First-principles data

Formula, Space group, Case, Method, Remark, Electron-phonon resistivity at 300 K [μΩ cm]
ScPt6Al, P4/mmm, -, DFT (PBEsol), -, 20
Ti2WRh, P4/mmm, -, DFT (PBEsol), -, 14
Ti6PtAl, Pm-3, -, DFT (PBEsol), doubtful, 91
Ti3MoC2As2, P3m1, -, r2SCAN meta-GGA, doubtful, 46
IrPt3, Pm-3m, -, DFT (PBEsol), -, 8
Ti2ZnSi, P4/mmm, -, DFT (PBEsol), -, 17
ordered Cd2PdGa0.5Al0.5, P-6m2, cell parameters taken from Mg4Pd2GaAl, DFT (PBEsol), -, 8
NbVW, Imma, -, r2SCAN meta-GGA, -, 15
Sc2TiC2, C2/c, -, DFT (PBEsol), doubtful, 60
TaTiW6, Cmmm, -, DFT (PBEsol), -, 5
V6AlSn, Amm2, -, r2SCAN meta-GGA, doubtful, 145
CdNi2Ga, P4/mmm, -, r2SCAN meta-GGA, -, 9
Y2SbTe, R3m, -, DFT (PBEsol), -, 48
Y3GaN, Pm-3m, +0.8% uniaxial strain along [001], r2SCAN meta-GGA, -, 28
Nb2TiMo2, I4/mmm, -, DFT (PBEsol), -, 26
Nb2Mo3N5, P-6m2, -, r2SCAN meta-GGA, -, 67